{"compound": "MgCuSTe", "space_group": "P4/mmm", "system": "at 3 GPa", "method": "r2SCAN", "mean atomic volume [Å³/atom]": 19.1}